Simulation summary

| Crystal | Symmetry | System | Method | Remark | Result |
|---|---|---|---|---|---|
| ZrRhAg2 | No. 139 | - | SevenNet-0 (machine-learned potential) | - | E_f -0.31 eV per atom |
| Ru3PtGa4 | No. 166 | neutral Pt monovacancy (V(Pt)), 32-atom simulation cell, with respect to the elemental phases | PET-MAD-S 1.6 (machine-learned potential) | - | defect formation enthalpy ΔH_f 2.04 eV |
| Ba2CuO4 | I4/mmm | (001) surface, 12.8 Å film | mBEEF | - | near-Fermi-level density of states (DOS, window half-width ≈ 0.2 eV) 0.528 states/eV per atom |
| Sc8Si4TeSe3 | R-3m | - | PET-OMat-S (machine-learned potential) | - | K_0 71 GPa |
| Hf5ZrC3N3 | No. 156 | Mo-for-Hf substitution (Mo(Hf)) (site 3 of 5), 1/15 substitution | r²SCAN | - | energy of substitution 2.28 eV |
| Pd4Cu3InSn | No. 8 | - | PET-MAD-S 1.6 (machine-learned potential) | - | aggregate shear-wave velocity V_S 1.751 km/s; Θ_D (elastic) 239.0 K |
| HfRhPdSn (110) surface | No. 216 | film 9.2 angstroms in thickness | v2-sregTM | - | work function Φ 4.26 eV |
| CrPt2Al | No. 123 | - | PBEsol+DMFT | - | maximum dynamically screened moment of a d shell in the paramagnetic state 3.961 μB; largest equal-time local magnetic moment of any d shell 4.104 μB |
| lithium zinc orthogermanate (110) surface | No. 31 | film 8.2 angstroms in thickness | MACE-MPA-0 (machine-learned potential) | - | surface energy σ 0.70 J m-2 |
| RbCrCl3 (110) surface | No. 15 | film 12.0 angstroms in thickness | EV93 | not the ground state | magnetic moment 0.80 μ_B/atom |
| Ca3Mg4 (101) surface | No. 139 | film 7.4 angstroms in thickness | PBEsol | - | near-Fermi-level density of states (DOS, window half-width ≈ 0.2 eV) 1.035 states/eV per atom |
| Y8GaP3Se4 | No. 166 | Cl-for-Se substitution (Cl(Se)) (site 2 of 2), 1/8 substitution | PBEsol | - | energy of substitution 0.64 eV |
| Mg3ZnGe2O8 | R-3m | - | rigid-ion Morse (force field) | - | G_Hill 86.42 GPa; E_Hill 222.3 GPa; maximum zone-centre phonon frequency ω_max of the modelled cell 880.8 cm^-1; excess enthalpy over a mechanical mixture of Fd-3m Mg2GeO4 and Fd-3m Zn2GeO4 0.852 meV atom⁻¹; Poisson's ratio (Hill) 0.286; polycrystalline longitudinal sound velocity 7.796 km/s |
| CrPtNi3 (100) surface | No. 12 | film 19.0 angstroms in thickness | PBEsol | - | computed VBM–CBM gap 0.00 eV |
| LaPtPdIn | P63mc | (10-10) surface, 12.0 Å film | PBEsol | - | near-Fermi-level density of states (DOS, window half-width ≈ 0.2 eV) 0.579 states/eV per atom |
| TaAs | I41md | W substituting for As, 1 in 18 | PBEsol | - | energy of substitution 4.32 eV |
| YMnAlS4 | No. 74 | - | r2SCAN+rVV10 | not the ground state | highest spin moment of any atom 4.490 μB |
| YLuSc2In2O | No. 63 | - | PBEsol | doubtful: it relaxed to a cell whose proportions differ from the given one's by over 8% | mean atomic volume 21.3 Å³ per atom |
| GdP5 | No. 11 | - | PBEsol+SOC | - | highest spin moment of any atom 6.750 μB; maximum absolute m_orb over all atomic sites 0.035 μB |
| scandium orthoniobate (110) surface | No. 12 | film 11.1 angstroms in thickness | r2SCAN+rVV10 | - | ionization potential (IP) 7.27 eV |
| MgAgF4 | No. 14 | - | PBEsol | - | mean atomic volume 12.5 Å³ per atom |
| Sc5RuAu4 | No. 123 | - | r²SCAN | - | mean atomic volume 18.7 Å³ per atom |
| LaPd4Ge2 | P42/mnm | (001) surface, 9.8 Å film | r²SCAN | - | average nearest-neighbor distance 2.585 Å; slab thickness between the outermost nuclei 8.140 Å; smallest interatomic separation 2.465 Å |
| Hf2ZrSnSe8 | No. 10 | neutral Sn-on-Hf antisite defect (Sn(Hf)) (site 2 of 2), simulation box of 24 atoms | HISS | - | near-Fermi-level density of states (DOS, window half-width ≈ 0.4 eV) 0.091 states/eV per atom |
| Ba2CN2I2 (010) surface | No. 12 | film 4.7 angstroms in thickness | PET-OMAD-S (machine-learned potential) | - | surface energy σ 0.22 J m-2 |
| Zr2NiZn3 | - | (10-10) film, about 9 Å thick (on the ordered crystal's own axes), with Li for the outermost Zn | BEEF-vdW | - | magnetic moment 0.25 μ_B/atom |
| Cs4Au2Cu2TeSe2S | No. 1 | - | LDA | doubtful: it includes the strain energy of another functional's geometry | E_f -0.68 eV per atom |
| Pb8S2TeSe5 | I4/mmm | - | MS1 | - | harmonic average of the effective mass of holes over crystal directions 0.129 m_e |
| MnFe2Pt8 (100) surface | No. 12 | film 13.3 angstroms in thickness | HSE06 | doubtful: it includes the strain energy of another functional's geometry | surface energy σ 2.06 J m-2 |
| Nb3B2 | No. 127 | - | HSE06 | - | mean atomic volume 12.5 Å³ per atom |
| BaNiCu2 (11-20) surface | No. 160 | film 8.3 angstroms in thickness | PBEsol | - | surface energy σ 1.02 J m-2 |
| In3Ga3As4Sb2 | No. 6 | neutral As monovacancy (V(As)) (site 3 of 4), simulation box of 24 atoms | BEEF-vdW | - | computed energy gap between occupied and unoccupied states 0.000 eV |